{"compound": "Ti3Ge", "space_group": "I-4", "method": "linear response in LDA", "largest Stoner factor": 0.69}
{"compound": "orthorhombic RuMoP", "method": "linear response in LDA", "largest Stoner factor": 0.72}